Simulation summary

We ran r²SCAN+rVV10 on La5RhSe4 [I4/mmm] and found that its calculated band gap is 0.00 eV.
We ran hybrid DFT (HSE06) on CoMn<sub>2</sub>Ti<sub>3</sub>(PO<sub>4</sub>)<sub>6</sub> [P1, no. 1] and found that its calculated band gap is 2.53 eV.
We ran hybrid DFT (HSE06) on RbPb<sub>3</sub>Br<sub>7</sub> [C2/m, no. 12] and found that its calculated band gap is 3.32 eV.
We ran hybrid DFT (HSE06) on InCrS<sub>2</sub> [Cm, no. 8] and found that its calculated band gap is 1.45 eV.